Computed values

CCSD(T)//ωB97X-D3(BJ) run on gaseous CCl2BrI, name: bromodichloroiodomethane finished: vertical ionization potential = 9.75 eV
B2GP-PLYP-D3(BJ)//ωB97X-D3(BJ) run on gaseous SiMe3(NH2), name: aminotrimethylsilane (remark: not checked against measurements) finished: vertical ionization potential = 9.30 eV, adiabatic ionization energy = 8.77 eV
PBE0-D3(BJ)//ωB97X-D3(BJ) run on gaseous AlH2Me, name: dihydrido(methyl)aluminium finished: vertical ionization potential = 10.34 eV, adiabatic ionization energy = 9.44 eV
B2GP-PLYP-D3(BJ)//ωB97X-D3(BJ) run on gaseous Ir(Me-amd)(CO), name: carbonyl(N,N'-dimethylacetamidinato)iridium (remark: not checked against measurements) finished: vertical ionization potential = 7.28 eV, adiabatic ionization energy = 6.85 eV, vertical first electron affinity = 0.77 eV, EA_ad (rearranged anion structure) = 1.33 eV, VDE of the anion after isomerisation = 2.91 eV
B2GP-PLYP-D3(BJ)//ωB97X-D3(BJ) run on gaseous CH2C≡CH, name: propargyl radical (remark: not checked against measurements) finished: vertical ionization potential = 8.57 eV, vertical first electron affinity = 0.64 eV
PBE0-D3(BJ)//ωB97X-D3(BJ) run on gaseous InH2(SiMe3), name: dihydrido(trimethylsilyl)indium (remark: not checked against measurements) finished: vertical ionization potential = 8.42 eV, adiabatic IP (cation fragments into a weakly bound complex) = 6.48 eV, vertical first electron affinity = 0.50 eV, adiabatic electron affinity = 0.71 eV, vertical detachment energy (VDE) of the anion = 1.24 eV
ωB97M-V//ωB97X-D3(BJ) run on gaseous ReO2(OMe), name: methoxodioxorhenium (remark: not checked against measurements) finished: vertical ionization potential = 9.37 eV, adiabatic ionization energy = 9.16 eV, vertical first electron affinity = 1.08 eV, adiabatic electron affinity = 1.71 eV
PBE0-D3(BJ)//ωB97X-D3(BJ) run on gaseous SiF3(OEt), name: ethoxytrifluorosilane (remark: not checked against measurements) finished: vertical ionization potential = 11.51 eV, adiabatic ionization energy = 10.58 eV
B2GP-PLYP-D3(BJ)//ωB97X-D3(BJ) run on gaseous GeCl4, name: germanium tetrachloride finished: vertical ionization potential = 11.88 eV
r2SCAN-D4//ωB97X-D3(BJ) run on gaseous C6F12O, name: perfluoro(2-methyl-3-pentanone) (remark: this method's mean absolute error is over its lab check's limit) finished: vertical ionization potential = 10.90 eV, adiabatic electron affinity = 1.85 eV
CCSD(T)//ωB97X-D3(BJ) run on gaseous SnF3Cl, name: chlorotrifluorotin (remark: not checked against measurements) finished: vertical ionization potential = 13.29 eV, adiabatic ionization energy = 12.49 eV, vertical first electron affinity = 1.31 eV, adiabatic electron affinity = 2.39 eV, vertical detachment energy (VDE) of the anion = 3.87 eV
r2SCAN-D4//ωB97X-D3(BJ) run on gaseous BCl2(NH3), name: amminedichloroboron (remark: not checked against measurements) finished: vertical ionization potential = 6.94 eV, adiabatic ionization energy = 5.71 eV, vertical first electron affinity = 0.20 eV, adiabatic electron affinity (anion is a weakly bound complex of fragments) = 0.25 eV, VDE of the anion (dissociated into weakly bound fragments) = 2.09 eV